formula, space group, case, method, density of electronic states g(E) within roughly 0.2 eV on either side of the Fermi level [states/eV per atom]
Cu2As2O2SSe, "P4mm, #99", -, r2SCAN+D3(BJ), 0.134
Hf8Cr, "I4/mmm, #139", at the lattice parameters of Nb8Cr, DFT-PBEsol, 1.314